Sn$_2$FeZr$_6$ (space group #189) by DFT-r2SCAN → electronic DOS in a window of about ±0.4 eV centered on the Fermi energy 0.982 states/eV per atom
GaPtS (space group #4) by DFT-PBEsol → mean atomic volume 17.0 Å^3/atom
TaGe2 (space group P6222), (11-20) surface, 4.1 Å film by DFT-r2SCAN → γ$_{surf}$ 1.43 J/m^2
Cd$_2$As$_2$O$_7$ (space group #2) by DFT-PBEsol → formation energy from the elements -1.28 eV per atom
TiCaF$_6$ (space group #12), (100) slab, 8.2 Å film by DFT-PBEsol → ionization potential 9.54 eV
IrRu (space group #51), (001) slab, 18.8 Å film by DFT (LDA) (remark: doubtful) → electronic DOS in a window of about ±0.2 eV centered on the Fermi energy 1.095 states/eV per atom
CrMoCN (space group P3m1) by DFT (LDA) → electronic DOS in a window of about ±0.2 eV centered on the Fermi energy 0.482 states/eV per atom, average band velocity magnitude at E$_F$ 4.208 10⁵ m/s
In3GaPAs3 (space group P3m1) by DFT-PBEsol → mean atomic volume 26.1 Å^3/atom
PdNb$_3$, slab model of the (010) surface, about 9 Å thick ({110} on the underlying cubic axes) by DFT-HSE06 → electron work function 4.30 eV
Zn$_6$CdSe$_3$Te$_4$ (space group #160), neutral Te-on-Se antisite defect (TeSe) (site 1 of 3), 42-atom cell by rMS-RPBEl → theoretical largest gap near E$_F$ 0.439 eV, theoretical ε(lowest unoccupied) − ε(highest occupied) 0.439 eV
2H-NbSe$_2$, substitutional W on the Nb site (WNb), 1 in 8 by GFN1-xTB (tight binding) → electronic DOS in a window of about ±0.4 eV centered on the Fermi energy 1.023 states/eV per atom
ZnAuTi$_4$C$_2$ (space group #187) by DFT (LDA) → electronic DOS in a window of about ±0.2 eV centered on the Fermi energy 0.748 states/eV per atom
GaCsSe$_2$ (space group #15), (001) slab, 11.3 Å film by DFT-r2SCAN → E$_{vac}$ − E$_{CBM}$ 2.52 eV
ZrTi7C4 (space group Pm) by DFT-PBEsol → electronic DOS in a window of about ±0.4 eV centered on the Fermi energy 0.623 states/eV per atom
delta-Al$_3$Pd$_2$, substitutional Ca on the Pd site (CaPd), 1 in 18 by DFT (LDA) (remark: doubtful: it includes the strain energy of another functional's geometry) → ΔE$_{sub}$ 3.74 eV
AlIr$_2$Mo (space group #123), (110) slab, 6.0 Å film by MS-PBEl (remark: doubtful: it includes the strain energy of another functional's geometry) → γ$_{surf}$ 3.04 J/m^2
R-phase FeBiO$_3$, substitutional Be on the Bi site (BeBi), 1 in 8 by rev-vdW-DF2 (remark: doubtful: it includes the strain energy of another functional's geometry) → ΔE$_{sub}$ -0.38 eV
Ga$_4$Cr$_2$Sc (space group #139) by DFT-PBEsol → aggregate shear-wave velocity V$_S$ 3.436 km/s, elastic-constant Debye temperature T$_D$ 468.3 K
MgY2Te4 (space group I41/amd), Se substituting for Te, 1 in 16 by DFT-PBEsol → ΔE$_{sub}$ -0.73 eV
SiSb$_4$Te$_7$ (space group #164), substitutional P on the Si site (PSi), 1 in 4 by r²SCAN+rVV10 → unit cell dimension a 4.253 Å, lattice parameter c 24.03 Å, average distance from the dopant site to its 6 nearest neighbors 2.952 Å, change in average atomic volume 0.126 %
TiTl$_2$LiCl$_6$ (space group #148), neutral Ti vacancy (VTi), 40-atom cell, from the pure elements by PET-OMat-S (machine-learned potential) → formation energy E$_f$ 2.40 eV
Y$_3$O$_4$Cl (space group #63), substitutional N on the O site (NO) (site 1 of 3), 1 in 16 by DFT (LDA) → total magnetic moment per cell 1 μ_B, highest spin moment of any atom 0.910 μ_B
Sn$_6$AuNi (space group #148), (10-10) slab, 5.5 Å film by DFT-HSE06 → electron work function 4.31 eV
Ga$_2$Ti$_2$Hf (space group #127) by DFT-PBEsol → mean atomic volume 16.7 Å^3/atom